BaB2O3F2 in P31m by r2SCAN+rVV10 → mass density 4.756 g/cm3, average nearest-neighbor distance 1.627 angstrom, lattice parameter a 4.550 angstrom, cell length c 4.770 angstrom, mean distance d_avg of the 3 nearest atoms from the Ba site 2.705 angstrom